gaseous Rh(acac)(chd), name: (acetylacetonato)(1,3-cyclohexadiene)rhodium by ωB97M-V//ωB97X-D3(BJ) -> cation energy change on optimisation from the neutral molecule's geometry -0.31 eV
gaseous Si(vinyl)F, name: fluoro(vinyl)silicon by ωB97M-V//ωB97X-D3(BJ) -> cation energy change on optimisation from the neutral molecule's geometry -0.33 eV, anion energy change on optimisation from the neutral molecule's geometry -0.22 eV
gaseous Mo(CO)5(OH2), name: aquapentacarbonylmolybdenum by ωB97M-V//ωB97X-D3(BJ) -> cation energy change on optimisation from the neutral molecule's geometry -0.43 eV, anion relaxation energy, E(relaxed) − E(at neutral geometry), for an anion in loosely bound fragments -0.52 eV
gaseous W(O)Me2, name: dimethyloxotungsten by ωB97M-V//ωB97X-D3(BJ) (remark: a ground state's spin is unsure) -> cation energy change on optimisation from the neutral molecule's geometry -1.02 eV, anion energy change on optimisation from the neutral molecule's geometry -0.01 eV
gaseous H2S, name: hydrogen sulfide by ωB97M-V//ωB97X-D3(BJ) -> cation energy change on optimisation from the neutral molecule's geometry -0.01 eV
gaseous GaH3(thf), name: trihydrido(tetrahydrofuran)gallium by ωB97M-V//ωB97X-D3(BJ) -> cation energy change on optimisation from the neutral molecule's geometry -1.16 eV
gaseous TiCl2(NEt2), name: dichloro(diethylamido)titanium by ωB97M-V//ωB97X-D3(BJ) -> ΔE_relax (cation, neutral geometry → rearranged cation geometry) -0.40 eV, anion energy change on optimisation from the neutral molecule's geometry -0.49 eV
gaseous P2H4, name: diphosphane by ωB97M-V//ωB97X-D3(BJ) -> cation energy change on optimisation from the neutral molecule's geometry -0.91 eV
gaseous LiI, name: lithium iodide by ωB97M-V//ωB97X-D3(BJ) -> cation energy change on optimisation from the neutral molecule's geometry -0.20 eV, anion energy change on optimisation from the neutral molecule's geometry -0.06 eV
gaseous SiMe2Cl, name: chlorodimethylsilicon by ωB97M-V//ωB97X-D3(BJ) -> cation energy change on optimisation from the neutral molecule's geometry -1.13 eV, anion energy change on optimisation from the neutral molecule's geometry -0.75 eV
gaseous TiF4(NCMe), name: (acetonitrile)tetrafluorotitanium by ωB97M-V//ωB97X-D3(BJ) -> ΔE_relax (cation, neutral geometry → rearranged cation geometry) -2.32 eV, anion relaxation energy, E(relaxed) − E(at neutral geometry), for an anion in loosely bound fragments -1.58 eV
gaseous SbH2(NMe2), name: (dimethylamido)dihydridoantimony by ωB97M-V//ωB97X-D3(BJ) -> cation energy change on optimisation from the neutral molecule's geometry -0.67 eV
gaseous InHMe2, name: hydridodimethylindium by ωB97M-V//ωB97X-D3(BJ) -> cation energy change on optimisation from the neutral molecule's geometry -0.99 eV
gaseous B(iPr)Cl2, name: dichloro(isopropyl)borane by ωB97M-V//ωB97X-D3(BJ) -> cation energy change on optimisation from the neutral molecule's geometry -0.86 eV
gaseous TaO(OH)3, name: trihydroxooxotantalum by ωB97M-V//ωB97X-D3(BJ) -> cation energy change on optimisation from the neutral molecule's geometry -1.44 eV
gaseous CoHF2, name: difluorohydridocobalt by ωB97M-V//ωB97X-D3(BJ) -> ΔE_relax (cation, neutral geometry → rearranged cation geometry) -3.43 eV, anion energy change on optimisation from the neutral molecule's geometry -0.87 eV
gaseous Nb(NtBu)F, name: (tert-butylimido)fluoroniobium by ωB97M-V//ωB97X-D3(BJ) -> cation energy change on optimisation from the neutral molecule's geometry -0.24 eV
gaseous SF3Br, name: bromotrifluorosulfur by ωB97M-V//ωB97X-D3(BJ) -> cation energy change on optimisation from the neutral molecule's geometry -2.06 eV, anion energy change on optimisation from the neutral molecule's geometry -1.45 eV
gaseous SnH2(OMe2), name: (dimethyl ether)dihydridotin by ωB97M-V//ωB97X-D3(BJ) -> cation energy change on optimisation from the neutral molecule's geometry -0.59 eV
gaseous RhCl, name: rhodium monochloride by ωB97M-V//ωB97X-D3(BJ) -> cation energy change on optimisation from the neutral molecule's geometry -0.19 eV
gaseous Fe(CO)3(CNMe), name: tricarbonyl(methyl isocyanide)iron by ωB97M-V//ωB97X-D3(BJ) (remark: a ground state's spin is unsure) -> cation energy change on optimisation from the neutral molecule's geometry -0.75 eV
gaseous BeS, name: beryllium monosulfide by ωB97M-V//ωB97X-D3(BJ) -> cation energy change on optimisation from the neutral molecule's geometry -0.13 eV, anion energy change on optimisation from the neutral molecule's geometry -0.06 eV
gaseous YCl3(C2H4), name: trichloro(ethylene)yttrium by ωB97M-V//ωB97X-D3(BJ) (remark: DFT may falsely share the charge between the ion's pieces) -> ΔE for relaxation of the cation from the neutral geometry to a weakly bound fragment complex -1.14 eV
gaseous GeClI2, name: chlorodiiodogermyl radical by ωB97M-V//ωB97X-D3(BJ) -> cation energy change on optimisation from the neutral molecule's geometry -0.90 eV, anion energy change on optimisation from the neutral molecule's geometry -0.83 eV
gaseous NFCl2, name: dichlorofluoroamine by ωB97M-V//ωB97X-D3(BJ) -> cation energy change on optimisation from the neutral molecule's geometry -0.91 eV, anion relaxation energy, E(relaxed) − E(at neutral geometry), for an anion in loosely bound fragments -1.86 eV
gaseous MoCl2Br, name: bromodichloromolybdenum by ωB97M-V//ωB97X-D3(BJ) -> cation energy change on optimisation from the neutral molecule's geometry -0.23 eV, anion energy change on optimisation from the neutral molecule's geometry -0.71 eV
gaseous AlMeEt, name: ethyl(methyl)aluminium by ωB97M-V//ωB97X-D3(BJ) -> cation energy change on optimisation from the neutral molecule's geometry -0.86 eV, anion energy change on optimisation from the neutral molecule's geometry -0.25 eV
gaseous Sn(NMe2), name: (dimethylamido)tin by ωB97M-V//ωB97X-D3(BJ) -> cation energy change on optimisation from the neutral molecule's geometry -0.04 eV, anion energy change on optimisation from the neutral molecule's geometry -0.13 eV
gaseous HfI(NMe2)3, name: tris(dimethylamido)iodohafnium by ωB97M-V//ωB97X-D3(BJ) -> cation energy change on optimisation from the neutral molecule's geometry -0.63 eV
gaseous Mo(C4H6)(CO)3, name: (butadiene)tricarbonylmolybdenum by ωB97M-V//ωB97X-D3(BJ) -> cation energy change on optimisation from the neutral molecule's geometry -0.34 eV, anion energy change on optimisation from the neutral molecule's geometry -0.27 eV
gaseous Si(OEt)4, name: tetraethoxysilane (TEOS) by ωB97M-V//ωB97X-D3(BJ) -> cation energy change on optimisation from the neutral molecule's geometry -0.67 eV
gaseous TiCl3(NEt2), name: trichloro(diethylamido)titanium by ωB97M-V//ωB97X-D3(BJ) (remark: the ion is at best metastable) -> cation energy change on optimisation from the neutral molecule's geometry -0.66 eV